Calculated properties

rock salt GaN, under biaxial strain of -2% in the (111) plane
functional: DFT-LDA
lowest optical-branch frequency at the BZ center (negative for an imaginary mode): 285.0 1/cm